PBE0@PBE gives Ga5AlP3As3 (Pm, no. 6) ((010) biaxial strain, ε∥ = +3.6%, ε⊥ = 0) a computed energy band gap of 1.7 eV. HSEsol predicts that a freestanding sheet of MgP2ZrS6 has a computed energy band gap of 0.0 eV.